formula, case, functional, remark, standard Gibbs free energy change at 25 °C [kJ mol⁻¹]
"aqueous conversion of [V(C2H5NO2)(OH)(H2O)4]²⁺ (octahedral, triplet, ligand bound by 1 carboxyl O, protonated at amine N) to [V(C2H4NO2)(H2O)4]²⁺ (octahedral, triplet, ligand bound by 1 amine N and 1 carboxyl O)", "balanced by liquid water; ligand, in any protonation state: glycinate", r2SCAN-D4/SMD//B3LYP-D4 with no outer waters, not checked against measurements, 23.4
"the aqueous conversion of [Sc(C6H4O2)2(H2O)2]⁻ (octahedral, singlet, ligand bound by 4 phenolic O) to [Sc(C6H4O2)2(H2O)3]⁻ (pentagonal bipyramidal, singlet, ligand bound by 4 phenolic O)", "balanced by liquid water; ligand, in any protonation state: catecholate", ωB97M-V/SMD//B3LYP-D4 with 12 explicit outer waters and a learned potential's vibrations, not checked against measurements; unsure by about 10 kJ/mol, 13.0
"aqueous conversion of [MoO(C2H3O2)(OH)2(H2O)2] (distorted octahedral, doublet, ligand bound by 1 carboxyl O) to [MoO(C2H4O2)(OH)3] (trigonal bipyramidal, doublet, ligand bound by 1 carboxyl O, protonated at carboxyl O)", "balanced by liquid water; ligand, in any protonation state: acetate", PBE0-D3(BJ)/SMD//B3LYP-D4 with no outer waters, not checked against measurements, -7.6
"aqueous conversion of [Ce(C6H5O7)(OH)(H2O)4]⁻ (distorted dodecahedral, doublet, ligand bound by 1 alcohol OH and 2 carboxyl O, protonated at coordinated alcohol O) to [Ce(C6H5O7)(OH)(H2O)2]⁻ (octahedral, doublet, ligand bound by 1 alcohol OH and 2 carboxyl O, protonated at coordinated alcohol O)", "balanced by liquid water; ligand, in any protonation state: citrate", r2SCAN-D4/SMD//B3LYP-D4 with no outer waters, "not checked against measurements; Ce's f orbital was held fixed, which can move it by several kJ/mol", 4.0
"the aqueous conversion of [Ti(C4H3O5)(OH)3]²⁻ (distorted octahedral, singlet, ligand bound by 1 alcohol O and 2 carboxyl O) to [Ti(C4H3O5)(OH)3(H2O)]²⁻ (octahedral, singlet, ligand bound by 1 alcohol O and 1 carboxyl O)", "balanced by liquid water; ligand, in any protonation state: L-malate", r2SCAN-D4/SMD//B3LYP-D4 with no outer waters, not checked against measurements, 14.0
"the aqueous conversion of [Zr(C2H4NO2)(C2H5NO2)(OH)(H2O)3]²⁺ (pentagonal bipyramidal, singlet, ligand bound by 1 amine N and 2 carboxyl O, protonated at amine N) to [Zr(C2H5NO2)2(OH)2(H2O)2]²⁺ (pentagonal bipyramidal, singlet, ligand bound by 3 carboxyl O, protonated at amine N ×2)", "balanced by liquid water; ligand, in any protonation state: glycinate", PBE0-D3(BJ)/SMD//B3LYP-D4 with no outer waters, not checked against measurements, 0.9
"aqueous conversion of [Ta(C6H4O2)2(OH)(H2O)2] (pentagonal bipyramidal, singlet, ligand bound by 4 phenolic O) to [Ta(C6H4O2)(C6H5O2)(OH)2(H2O)] (octahedral, singlet, ligand bound by 3 phenolic O, protonated at phenolic O)", "balanced by liquid water; ligand, in any protonation state: catecholate", ωB97M-V/SMD//B3LYP-D4 with no outer waters, not checked against measurements, -3.5
"aqueous conversion of [Co(C3H4N2)(H2O)5]³⁺ (octahedral, singlet, ligand bound by 1 ring N, protonated at ring N) to [Co(C3H4N2)(H2O)5]³⁺ (octahedral, quintet, ligand bound by 1 ring N, protonated at ring N)", "ligand, in any protonation state: imidazole", ωB97M-V/SMD//B3LYP-D4 with 12 explicit outer waters and a learned potential's vibrations, not checked against measurements; unsure by about 10 kJ/mol; a species may have a lower form, 62.0
"the aqueous conversion of [Sn(C6H6O7)(H2O)] (distorted seesaw, singlet, ligand bound by 1 alcohol OH and 2 carboxyl O, protonated at carboxyl O and coordinated alcohol O) to [Sn(C6H6O7)(H2O)] (seesaw, singlet, ligand bound by 1 alcohol O and 2 carboxyl O, protonated at carboxyl O ×2)", "ligand, in any protonation state: citrate", ωB97M-V/SMD//B3LYP-D4 with no outer waters, not checked against measurements, 0.0
"the aqueous conversion of [Ru(C2H3O2)(OH)3(H2O)2] (octahedral, triplet, ligand bound by 1 carboxyl O) to [Ru(C2H3O2)(OH)3(H2O)2] (octahedral, singlet, ligand bound by 1 carboxyl O)", "ligand, in any protonation state: acetate", ωB97M-V/SMD//B3LYP-D4 with no outer waters, not checked against measurements, 11.5
"aqueous conversion of [Cr(C2H7O7P2)(H2O)5]²⁺ (octahedral, quartet, ligand bound by 1 phosphoryl O, protonated at alcohol O and phosphoryl O ×3) to [Cr(C2H7O7P2)(H2O)4]²⁺ (octahedral, quartet, ligand bound by 2 phosphoryl O, protonated at alcohol O and phosphoryl O ×3)", "balanced by liquid water; ligand, in any protonation state: 1-hydroxyethane-1,1-diphosphonate", LC-ωPBE-D3(BJ)/SMD//B3LYP-D4 with no outer waters, not checked against measurements, -13.0
"aqueous conversion of [MoO(C6H4O2)(C6H5O2)2] (distorted octahedral, singlet, ligand bound by 4 phenolic O and 1 phenolic OH, protonated at coordinated phenolic O and phenolic O) to [MoO2(C6H5O2)2(C6H6O2)] (octahedral, singlet, ligand bound by 2 phenolic O and 2 phenolic OH, protonated at coordinated phenolic O ×2 and phenolic O ×2)", "balanced by liquid water; ligand, in any protonation state: catecholate", ωB97M-V/SMD//B3LYP-D4 with no outer waters, not checked against measurements, 8.7